Calculated properties

When the aqueous cleavage of the Ge-O bond of Ge(OH)3-OSiH3 (a cluster model of SiGe's oxide) by acetic acid (extra explicit waters: 3, etchant: 1 M, mechanism: associative) is calculated with ωB97M-V/C-PCM//B3LYP-D4 (remark: this method missed its lab check), the reactant-complex free energy at 25 °C, referenced to the free reactants is 24.8 kJ mol⁻¹, the G(first intermediate, adduct) − G(separated reactants) at 25 °C is 38.7 kJ mol⁻¹, the Gibbs energy ΔG of transition state 2 (transfer of hydrogen) relative to the infinitely separated reactants at 25 °C is 73.7 kJ mol⁻¹, the ΔG of the second intermediate vs. separated reactants (adduct, 25 °C) is 47.0 kJ mol⁻¹, the ΔG(separated reactants → Ge-O cleavage TS3) at 25 °C is 45.7 kJ mol⁻¹ and the Gibbs energy ΔG of the post-reactive complex relative to the reactants at infinite separation (25 °C) is 41.1 kJ mol⁻¹. We ran DLPNO-CCSD(T)/CBS//B3LYP-D4 plus ωB97M-V/SMD solvation on Ga–As bond cleavage in Ga(OH)$_2$(H$_2$O)-AsH$_2$ (a cluster model of GaAs) by HF in aqueous solution (microsolvated by 3 extra waters, 1 mol/L etchant, metal binds the entering ligand first) (remark: this method missed its lab check; includes the metal's uptake of water; the metal may hold too few waters) and found that its reactant-complex free energy at 25 °C, referenced to the free reactants is 3.1 kJ mol⁻¹, its activation free energy from the separated reactants to the first transition state (Ga–F bond formation) at 25 °C is 46.6 kJ mol⁻¹, its ΔG of the first intermediate (bond unbroken, new non-aqua ligand on the metal) vs. separated reactants at 25 °C is -21.5 kJ mol⁻¹, its Gibbs energy ΔG of transition state 2 (transfer of hydrogen) relative to the infinitely separated reactants at 25 °C is 65.1 kJ mol⁻¹, its ΔG of the second intermediate vs. separated reactants (bond intact, new ligand other than H2O on the metal, 25 °C) is 14.2 kJ mol⁻¹ and its ΔG(separated reactants → Ga-As cleavage TS3) at 25 °C is 12.4 kJ mol⁻¹. When Si–Ge bond cleavage in Si(GeH$_3$)(OH)$_2$-GeH$_3$ (a cluster model of SiGe) by H$_3$PO$_4$ in aqueous solution (extra explicit waters: 3, etchant: 1 M, mechanism: associative) is calculated with ωB97M-V/C-PCM//B3LYP-D4 (remark: this method missed its lab check), the reactant-complex free energy at 25 °C, referenced to the free reactants is 11.9 kJ mol⁻¹, the activation free energy from the separated reactants to the first transition state (Si–O bond formation) at 25 °C is 73.6 kJ mol⁻¹, the G(first intermediate, adduct) − G(separated reactants) at 25 °C is 65.8 kJ mol⁻¹, the Gibbs free energy change ΔG on going from the separated reactants to the second TS (Si–Ge scission) at 25 °C is 76.4 kJ mol⁻¹, the Gibbs free energy of the second intermediate (bond cleaved, new group on the central atom) relative to the separated reactants at 25 °C is 69.0 kJ mol⁻¹ and the Gibbs energy ΔG of the post-reactive complex relative to the reactants at infinite separation (25 °C) is -79.3 kJ mol⁻¹. We ran r²SCAN-D4/SMD//B3LYP-D4 on Ge–Ge bond oxidation in Ge(GeH$_3$)$_3$-GeH$_3$ (a germanium cluster model) by H$_2$O$_2$ in aqueous solution (one-step oxidation, [etchant] = 1 M, 3 extra explicit H2O) (remark: this method missed its lab check) and found that its reactant-complex free energy at 25 °C, referenced to the free reactants is 26.6 kJ mol⁻¹, its Gibbs energy of the transition state relative to the separated reactants (2 Ge-O bonds form, Ge-Ge breaks, O-O breaks and H transfer, 25 °C) is 111.9 kJ/mol and its Gibbs energy ΔG of the post-reactive complex relative to the reactants at infinite separation (25 °C) is -313.5 kJ mol⁻¹. When the aqueous cleavage of the Si-O bond of Si(C2H5)(OH)2-OSiH3 (a cluster model of a low-k film or a silane's monolayer) by H3PO4 (extra explicit waters: 3, etchant: 1 M, mechanism: associative) is calculated with ωB97M-V/C-PCM//B3LYP-D4 (remark: this method missed its lab check), the reactant-complex free energy at 25 °C, referenced to the free reactants is 15.6 kJ mol⁻¹, the ΔG$_{TS1}$ referenced to the separate reactants (Si–O bond making and H transfer, T = 25 °C) is 78.0 kJ mol⁻¹, the ΔG(INT) vs. separated reactants (adduct, 25 °C) is 55.7 kJ mol⁻¹, the G$_{rel}$ of the second TS (Si–O bond rupture with 3 H transfers, 25 °C, isolated reactants = 0) is 85.5 kJ mol⁻¹ and the Gibbs energy ΔG of the post-reactive complex relative to the reactants at infinite separation (25 °C) is 39.1 kJ mol⁻¹. When the aqueous oxidation of the Si-C bond of SiF3-CH3 (a cluster model of a low-k organosilicate) by H2SO5 (3 further explicit waters, etchant at 1 mol/L, its parts already together, multistep oxidation) is calculated with PBE0-D3(BJ)/SMD//B3LYP-D4 (remark: this method missed its lab check), the reactant-complex free energy at 25 °C, referenced to the free reactants is 28.3 kJ mol⁻¹, the ΔG(INT) vs. separated reactants (adduct, 25 °C) is 80.2 kJ mol⁻¹, the Gibbs energy of the second transition state relative to the separated reactants (C-O forms, Si-C breaks, O-O breaks and H transfer, 25 °C) is 135.2 kJ/mol and the Gibbs energy ΔG of the post-reactive complex relative to the reactants at infinite separation (25 °C) is -288.6 kJ mol⁻¹. We ran PBE0-D3(BJ)/SMD//B3LYP-D4 on the aqueous cleavage of the Si-N bond of Si(OH)3-NH2 (a cluster model of silicon nitride) by water (helped by F⁻) (3 further explicit waters, etchant at 1 mol/L, associative path) (remark: this method missed its lab check) and found that its reactant-complex free energy at 25 °C, referenced to the free reactants is 3.2 kJ mol⁻¹, its activation free energy from the separated reactants to the first transition state (Si–O bond formation) at 25 °C is 51.1 kJ mol⁻¹, its ΔG(INT) vs. separated reactants (adduct, 25 °C) is 46.1 kJ mol⁻¹, its relative Gibbs energy of TS2 (Si-N cleavage and H transfer, 25 °C, separated reactants = 0) is 57.2 kJ mol⁻¹ and its Gibbs energy ΔG of the post-reactive complex relative to the reactants at infinite separation (25 °C) is -41.1 kJ mol⁻¹. When the aqueous cleavage of the Si-Cl bond of Si(SiH3)3-Cl (a cluster model of silicon after a halogen's etch) by water (helped by NH4⁺) (3 further explicit waters, etchant at 1 mol/L, direct path with no adduct) is calculated with ωB97M-V/SMD//B3LYP-D4 (remark: this method missed its lab check), the reactant-complex free energy at 25 °C, referenced to the free reactants is 27.3 kJ mol⁻¹, the Gibbs energy at 25 °C of the activated complex (forming Si···O, breaking Si···Cl, transfer of H) minus that of the isolated reactants is 46.1 kJ mol⁻¹ and the Gibbs energy ΔG of the post-reactive complex relative to the reactants at infinite separation (25 °C) is 19.6 kJ mol⁻¹.